Calculated properties

BLYP predicts that a (001)-cut slab of Sc2Ti2CBi2 (~15 Å thick, indexed on the ordered crystal's axes, outermost Sc replaced by Lu) has a WF of 2.26 eV.